{"compound": "polar orthorhombic (Pca21) HfO2 with In on 18.8% of the cation sites and compensating vacancies on 4.69% of the O sites", "system": "stress-free, one quasi-random Hf26In6O61 cell", "method": "r2SCAN+rVV10", "effective coordination number of In": 6.0, "mean bond length of In [Å]": 2.183, "effective coordination number of Hf": 6.5, "mean bond length of Hf [Å]": 2.124, "effective coordination number of O": 3.4, "mean bond length of O [Å]": 2.133}
{"compound": "4H-silicon carbide", "system": "interstitial germanium, in the lowest form on its migration path", "method": "DD-r2SCAN", "remark": "a rival form or path lies close; not checked against measurements", "relaxation volume (charge +2, Fermi level at the valence band top) [Å³]": 14.2, "relaxation volume (charge +2, Fermi level at the conduction band bottom) [Å³]": 15.2}
{"compound": "elementary step HCl* → Cl* + H* on C/Mo(110) (C precoverage 5.3 nm⁻²)", "system": "1.12 nm² cell", "method": "harmonic transition-state theory on rev-vdW-DF2", "remark": "this method missed its lab check on clean surfaces' barriers; the layer has a lower arrangement that the search missed; any barrier to entering the layer is left out; the saddle is mainly another motion than the bond's breaking", "log10 of the reaction probability per collision from the gas (300 °C, if the layer doesn't block it)": 0.0}
{"compound": "aqueous SiH₂(SiH₃)–Br + H2O reaction (Si–Br cleavage, cluster model of Si following a halogen etch)", "system": "3 further explicit waters, in pure water, associative path", "method": "DLPNO-CCSD(T)/CBS//B3LYP-D4 plus ωB97M-V/SMD solvation", "remark": "this method missed its lab check; no saddle was found, so a constrained structure stands in for it", "Gibbs energy of the first transition state relative to the separated reactants (Si-O forms, 25 °C) [kJ/mol]": 26.9}
{"compound": "the reaction SiClN(C(CH3)(NCH(CH3)2))(CH(CH3)2)* → iPr-amd* + SiCl* on Co/Si-terminated CoSi2(110)", "system": "iPr-amd: N,N'-diisopropylacetamidinate", "method": "harmonic transition-state theory on rev-vdW-DF2", "remark": "this method missed its lab check on barriers; no saddle, as the path falls straight to the products", "log10 of the forward rate constant in s⁻¹ (200 °C)": 9.9, "log10 of the forward rate constant in s⁻¹ (300 °C)": 10.4, "log10 of the forward rate constant in s⁻¹ (400 °C)": 10.7, "log10 of the backward rate constant in s⁻¹ (300 °C, per site at unit coverages)": 3.9}
{"compound": "a-SiO₂ with an OH site density of 4.1 sites/nm²", "system": "reaction [C11H19O2]* + Mo(CO)6 → [C11H19O2]Mo(CO)5* + CO at a full inhibitor layer of 2,2,6,6-tetramethyl-3,5-heptanedione (enol) (bound by Hthd + OH* → C11H19O2* + H2O; 1.4 per nm²), less one molecule per cell,, 1.45 nm² cell, gas at 10 Pa", "method": "transition-state theory on r2SCAN+rVV10", "remark": "not checked against measurements; from a constrained structure, not a true saddle; one patch of a glass that a learned potential made; the slab has a lower form; with estimated vibrations", "log10 of the prefactor of the reaction from the adsorbed state in s⁻¹ (250 °C)": 12.1, "log10 of the rate constant of the reaction from the adsorbed state in s⁻¹ (250 °C)": -13.6}
{"compound": "pristine Ru(0001)", "system": "reaction Ru(tmm)(CO)3 → Ru(tmm)(CO)2* + CO* (Ru(tmm)(CO)3 = tricarbonyl(trimethylenemethane)ruthenium), 1.01 nm² cell", "method": "optB88-vdW//r2SCAN+rVV10", "remark": "not checked against measurements", "reaction energy (from the separated reactants to the adsorbed products, with the surface annealed) [eV]": -3.51}
{"compound": "c-silicon", "system": "selenium-vacancy complex (Se_{Si}–v_{Si}), net spin 2 μB at charge 0 and 1 μB at charge -1", "method": "DD-r2SCAN", "remark": "the spin is unsure; such values missed their lab check", "vertical photoionization energy (electron release from charge -1) [eV]": 0.27, "vertical emission energy if radiative (hole capture at charge -1) [eV]": 0.88}
{"compound": "B1 magnesium oxide", "system": "sodium at the magnesium position", "method": "HSE06", "distance from the Na atom to its nearest neighbour, O (charge 0) [Å]": 2.17, "displacement of the Na atom from the lattice site (charge 0) [Å]": 0.05, "distance from the Na atom to its nearest neighbour, O (charge -1) [Å]": 2.22, "displacement of the Na atom from the lattice site (charge -1) [Å]": 0.00}
{"compound": "POCl₃/Cu(111), clean surface", "system": "coverage 1.14 per nm², intact", "method": "rev-vdW-DF2", "remark": "at best metastable, as a reacted form is lower in r2SCAN+rVV10", "shortest bond from adsorbate O to surface Cu [Å]": 2.27}
{"compound": "gas-phase reaction WOF4(thf) → WOF4 + THF", "system": "thf: tetrahydrofuran", "method": "a collision-limit estimate on r2SCAN-D4//PBE0-D3(BJ)", "remark": "not checked against measurements", "log10 of an upper bound on the high-pressure rate constant in s⁻¹ (200 °C)": 7.9, "log10 of an upper bound on the high-pressure rate constant in s⁻¹ (300 °C)": 9.7, "log10 of an upper bound on the high-pressure rate constant in s⁻¹ (400 °C)": 11.0}
{"compound": "the gas-phase dissociation MoMeCl3 → MoMeCl2 + Cl", "method": "PBE0-D3(BJ)//ωB97X-D3(BJ)", "remark": "not checked against measurements", "bond dissociation energy at 0 K [eV]": 3.76}